DFT results

When AsGa4P3 in P-4m2 (biaxially strained by -2.4% in the (001) plane) is calculated with LDA, the calculated band gap is 0.98 eV. As measured, GaP0.75As0.25 (alloy, F-43m) has a band gap of 2.12 eV (300 K, indirect, single-crystal epitaxial film, optical measurement).

We ran GGA-PBEsol on Pb7Pt2Sn in Cm (biaxially strained by +0.5% in the (001) plane) and found that its calculated band gap is 0.00 eV.